First-principles data

- NaAuCo2O4 (space group C2/m, no. 12): SOGGA (remark: doubtful: it includes the strain energy of another functional's geometry) ΔE_mix vs. P63/mmc AuCoO2 and P63/mmc NaCoO2 99.47 meV atom⁻¹